At the r2SCAN+D3(BJ) level, C14H12Cl6Si2 (P-1, #2) (+1% (001) biaxial strain) shows a ΔE vs. the undeformed cell of 0.075 meV per atom and a half-trace of the in-plane stress tensor (compression negative) of 0.171 GPa.

At the PBEsol level, PdSe2 (Pa-3) (+2% uniaxial strain along [010], other dimensions held) shows a ΔE vs. the undeformed cell of 2.376 meV per atom and a σ (uniaxial, tension positive) of 2.147 GPa.

According to MEAM (force field), Co8Pt (I4/mmm) (-0.5% uniaxial strain along [110]) has a ΔE vs. the undeformed cell of 0.154 meV per atom and a σ (uniaxial, tension positive) of -0.840 GPa.

According to LDA, SrSiO3 (Pm-3m) (-1% biaxial strain in the (001) plane) has a ΔE vs. the undeformed cell of 2.483 meV per atom and a half-trace of the in-plane stress tensor (compression negative) of -4.187 GPa.

According to PET-OMat-S (machine-learned potential), HfNi2Si2 (I4/mmm, #139) (uniaxial [100] strain of +0.75%) has a ΔE vs. the undeformed cell of 0.319 meV per atom and a σ (uniaxial, tension positive) of 0.982 GPa.

At the SevenNet-0 (machine-learned potential) level, CrMnPt6 (P4/mmm) (-2% biaxial strain in the (110) plane) shows a ΔE vs. the undeformed cell of 7.729 meV per atom and a half-trace of the in-plane stress tensor (compression negative) of -3.812 GPa.

At the PBEsol level, SnGe2SeTe2 (Cm, #8) (uniaxial [010] strain of -0.75%) shows a ΔE vs. the undeformed cell of 0.342 meV per atom and a σ (uniaxial, tension positive) of -0.506 GPa.

At the N12 level, Zr3GeO8 (I-42m) (+3.6% shear strain between [001] and [110]) shows a ΔE vs. the undeformed cell of 1.198 meV per atom and a tangential stress of 1.028 GPa.

At the MACE-MPA-0 (machine-learned potential) level, CoPtNi2Si4 (I4mm) (-2.4% biaxial strain in the (001) plane) shows a ΔE vs. the undeformed cell of 10.55 meV per atom and a half-trace of the in-plane stress tensor (compression negative) of -5.888 GPa.

According to MS2, LaCoO3 (R-3c) (+0.5% biaxial strain in the (0001) plane) has a ΔE vs. the undeformed cell of 0.483 meV per atom and a half-trace of the in-plane stress tensor (compression negative) of 1.796 GPa.

At the PET-OMat-S (machine-learned potential) level, NdPt2SiGe (I4mm, #107) (+2.4% [001]/[100] shear strain) shows a ΔE vs. the undeformed cell of 2.126 meV per atom and a tangential stress of 1.499 GPa.

At the MEAM (force field) level, Pt7Cu (Fm-3m, #225) (uniaxial [111] strain of -2%) shows a ΔE vs. the undeformed cell of 3.998 meV per atom and a σ (uniaxial, tension positive) of -4.381 GPa.

According to PET-MAD-S 1.6 (machine-learned potential), W2Ru5Ni (Amm2, #38) (-1% (001) biaxial strain) has a ΔE vs. the undeformed cell of 4.198 meV per atom and a half-trace of the in-plane stress tensor (compression negative) of -5.054 GPa.

At the PET-OMAD-S (machine-learned potential) level, Cd6SnS3Se4 (Cm, #8) (-1% (001) biaxial strain) shows a ΔE vs. the undeformed cell of 1.469 meV per atom and a half-trace of the in-plane stress tensor (compression negative) of -1.086 GPa.

At the PET-OMAD-S (machine-learned potential) level, Cu2HgSnSTe3 (Cm, #8) (uniaxial [010] strain of +2%) shows a ΔE vs. the undeformed cell of 1.835 meV per atom and a σ (uniaxial, tension positive) of 1.097 GPa.

According to MACE-MPA-0 (machine-learned potential), MgLa2ZrO6 (R-3, #148) (+0.5% (0001) biaxial strain) has a ΔE vs. the undeformed cell of 0.679 meV per atom and a half-trace of the in-plane stress tensor (compression negative) of 1.603 GPa.

At the PBEsol level, tetragonal BTO ([110] axis strained by +2.4%, remaining dimensions unchanged) shows a ΔE vs. the undeformed cell of 6.814 meV per atom and a σ (uniaxial, tension positive) of 7.405 GPa.

According to r²SCAN, Mg2RhCuO6 (R3, #146) (uniaxial [11-20] strain of +2%) has a ΔE vs. the undeformed cell of 2.359 meV per atom and a σ (uniaxial, tension positive) of 3.919 GPa.

At the rev-vdW-DF2 level, Bi4Te4SeS (P2/m, #10) ([010] axis strained by -2.25%, remaining dimensions unchanged) shows a ΔE vs. the undeformed cell of 4.090 meV per atom and a σ (uniaxial, tension positive) of -1.810 GPa.

According to r²SCAN, LaYSn2Sb2O12 (P31m) (+1.5% biaxial strain in the (0001) plane) has a ΔE vs. the undeformed cell of 5.338 meV per atom and a half-trace of the in-plane stress tensor (compression negative) of 4.265 GPa.

At the PBEsol level, SnGeSe2 (C2/m) (+1% uniaxial strain along [0001]) shows a ΔE vs. the undeformed cell of 0.489 meV per atom and a σ (uniaxial, tension positive) of 0.689 GPa.

According to PET-MAD-S 1.6 (machine-learned potential), bismuth(III) selenide (P31c, #159) (-1% (10-10) biaxial strain) has a ΔE vs. the undeformed cell of 0.685 meV per atom and a half-trace of the in-plane stress tensor (compression negative) of -0.393 GPa.

At the PBEsol level, KH2PO3Se (Cm) (+2.4% shear strain between [100] and [010]) shows a ΔE vs. the undeformed cell of 0.623 meV per atom and a tangential stress of 0.560 GPa.

According to PET-OMat-S (machine-learned potential), HfCoGe (Pnma) (+4.5% biaxial strain in the (010) plane) has a ΔE vs. the undeformed cell of 38.92 meV per atom and a half-trace of the in-plane stress tensor (compression negative) of 8.554 GPa.

At the PET-MAD-S 1.6 (machine-learned potential) level, Hf3Ta2WN6 (P3m1, #156) ([11-20] axis strained by +3%, remaining dimensions unchanged) shows a ΔE vs. the undeformed cell of 13.86 meV per atom and a σ (uniaxial, tension positive) of 13.04 GPa.

At the r²SCAN level, CdHg4Se3STe (C2221, #20) (-2% (010) biaxial strain) shows a ΔE vs. the undeformed cell of 3.051 meV per atom and a half-trace of the in-plane stress tensor (compression negative) of -0.826 GPa.

At the PET-MAD-S 1.6 (machine-learned potential) level, La4GeSi3 (Pmm2, #25) ((001) plane strained biaxially by +1.5%, remaining dimensions unchanged) shows a ΔE vs. the undeformed cell of 5.156 meV per atom and a half-trace of the in-plane stress tensor (compression negative) of 2.076 GPa.

According to rigid-ion Morse (force field), CaGe4O9 (C2) (-1% biaxial strain in the (010) plane) has a ΔE vs. the undeformed cell of 1.805 meV per atom and a half-trace of the in-plane stress tensor (compression negative) of -2.220 GPa.

According to PET-MAD-S 1.6+D3(BJ) (machine-learned potential), SnGeS2Se2 (Cm) (+2% biaxial strain in the (100) plane, other dimensions held) has a ΔE vs. the undeformed cell of 9.419 meV per atom and a half-trace of the in-plane stress tensor (compression negative) of 3.139 GPa.

At the SevenNet-l3i5 (machine-learned potential) level, HgPb3Se2Te2 (Cmmm, #65) ((010) plane strained biaxially by +2.4%, remaining dimensions unchanged) shows a ΔE vs. the undeformed cell of 11.98 meV per atom and a half-trace of the in-plane stress tensor (compression negative) of 2.365 GPa.

At the rigid-ion Morse (force field) level, TiSi3O8 (P2/m, #10) (+0.5% (001) biaxial strain) shows a ΔE vs. the undeformed cell of 0.746 meV per atom and a half-trace of the in-plane stress tensor (compression negative) of 2.673 GPa.

At the MACE-MPA-0 (machine-learned potential) level, FePt4Ni4 (I4/mmm, #139) (uniaxial [100] strain of -2.4%) shows a ΔE vs. the undeformed cell of 6.186 meV per atom and a σ (uniaxial, tension positive) of -6.515 GPa.